DFT results

trigonal ordered CdSe0.5Te0.5 in P3m1 (+3% biaxial strain in the (0001) plane) was studied in PBE (remark: doubtful), where its total energy per atom referenced to zero strain equals 11.42 meV per atom. Within r2SCAN, Pb2TeS in R-3m (-1.5% biaxial strain in the (0001) plane) is found to have a total energy per atom referenced to zero strain of 3.221 meV per atom and an average in-plane normal stress (+ tensile, − compressive) of -1.131 GPa. Within PET-OMat-S (machine-learned potential), Fe5ZnO8 in F-43m (+2.4% uniaxial strain along [110], other dimensions held) is found to have a total energy per atom referenced to zero strain of 4.890 meV per atom and a σ (uniaxial, tension positive) of 5.636 GPa. Within r2SCAN, In6P5As in C222 (-1.6% biaxial strain in the (001) plane) is found to have a total energy per atom referenced to zero strain of 3.908 meV per atom and an average in-plane normal stress (+ tensile, − compressive) of -1.522 GPa. collinsite (Ca2MgH4P2O10) (-2% biaxial strain in the (001) plane) was studied in MACE-MPA-0 (machine-learned potential), where its total energy per atom referenced to zero strain equals 4.513 meV per atom and its average in-plane normal stress (+ tensile, − compressive) equals -3.692 GPa. Os3NiSb3As5 in Pm (-2% biaxial strain in the (001) plane) was studied in PBE, where its total energy per atom referenced to zero strain equals 13.60 meV per atom and its average in-plane normal stress (+ tensile, − compressive) equals -5.994 GPa. Within PBEsol, orthorhombic Sc6GaN7 in Immm (+1% biaxial strain in the (100) plane) is found to have a total energy per atom referenced to zero strain of 3.077 meV per atom and an average in-plane normal stress (+ tensile, − compressive) of 4.666 GPa. Within r2SCAN, trigonal ordered CuIn0.5Al0.5O2 in P-3m1 (+1.2% uniaxial strain along [1-100]) is found to have a total energy per atom referenced to zero strain of 0.831 meV per atom and a σ (uniaxial, tension positive) of 1.865 GPa. rhombohedral ordered Ge0.1Si0.9 in R3m (-2.25% biaxial strain in the (0001) plane, other dimensions held) was studied in Tersoff (force field), where its total energy per atom referenced to zero strain equals 15.93 meV per atom and its average in-plane normal stress (+ tensile, − compressive) equals -5.854 GPa. Within PBE+D3(BJ), In3GaSe3S in P3m1 (+6.75% shear strain between [1-100] and [0001]) is found to have a total energy per atom referenced to zero strain of 3.037 meV per atom and a τ of 0.296 GPa. orthorhombic CoCuAl2 in Cmme (+3% biaxial strain in the (001) plane) was studied in PBE (remark: doubtful), where its total energy per atom referenced to zero strain equals 21.23 meV per atom and its average in-plane normal stress (+ tensile, − compressive) equals 9.027 GPa. Within PET-OMat-S (machine-learned potential), monoclinic Co2Pt3Ni in C2/m (-1.5% biaxial strain in the (001) plane) is found to have a total energy per atom referenced to zero strain of 6.060 meV per atom and an average in-plane normal stress (+ tensile, − compressive) of -4.898 GPa. Within PET-OMat-S (machine-learned potential), tetragonal ordered NaTa0.5Nb0.5O3 in P4/mmm (+1.2% uniaxial strain along [110]) is found to have a total energy per atom referenced to zero strain of 1.274 meV per atom and a σ (uniaxial, tension positive) of 2.657 GPa. rhombohedral ordered In1.5Ga0.5O3 in R3 (-3% biaxial strain in the (0001) plane) was studied in PET-OMat-S (machine-learned potential), where its total energy per atom referenced to zero strain equals 22.81 meV per atom and its average in-plane normal stress (+ tensile, − compressive) equals -9.960 GPa. Within PET-OMAD-S (machine-learned potential), tetragonal ordered Hf0.5Zr0.5O2 in P-4m2 (+2% uniaxial strain along [100], other dimensions held) is found to have a total energy per atom referenced to zero strain of 4.968 meV per atom and a σ (uniaxial, tension positive) of 7.098 GPa. trigonal ordered Sc0.5Al0.5N in P-3m1 (+1.5% biaxial strain in the (0001) plane) was studied in PBEsol, where its total energy per atom referenced to zero strain equals 7.287 meV per atom and its average in-plane normal stress (+ tensile, − compressive) equals 7.993 GPa.